crystal  space group  case  theory  result
Sr-Ti-Pt-Ga compound SrTiPt$_{2}$Ga  I$\bar{4}$m2  -1.5% biaxial strain in the (001) plane  DFT (PBEsol)  lowest ω$_{opt}$(Γ) (< 0 if imaginary) 95.51 cm⁻¹
B4 Ga1 N3 P2  Imm2  -  DFT (PBEsol)  lowest ω$_{opt}$(Γ) (< 0 if imaginary) 176.4 cm⁻¹
As1 Ga1 In1 N1  Pmn2$_{1}$  -3% biaxial strain in the (001) plane  DFT (r2SCAN)  lowest ω$_{opt}$(Γ) (< 0 if imaginary) 70.11 cm⁻¹
O4 Si1 Sn1  I$\bar{4}$  +1.5% biaxial strain in the (001) plane  DFT (PBEsol)  lowest ω$_{opt}$(Γ) (< 0 if imaginary) 117.0 cm⁻¹
Mo2 S1 Te3  P$\bar{3}$m1  -  rVV10  lowest ω$_{opt}$(Γ) (< 0 if imaginary) 14.37 cm⁻¹
Ba2CaPbS4  P2/m  -  DFT (PBEsol)  lowest ω$_{opt}$(Γ) (< 0 if imaginary) 50.12 cm⁻¹; average high-frequency dielectric constant 6.353; mean long-wavelength refractive index 2.521
LaHf2Ni  P4/mmm  -  BEEF-vdW  lowest ω$_{opt}$(Γ) (< 0 if imaginary) 52.38 cm⁻¹
cubic MgO$_{2}$  -  -  AM05  lowest ω$_{opt}$(Γ) (< 0 if imaginary) 219.2 cm⁻¹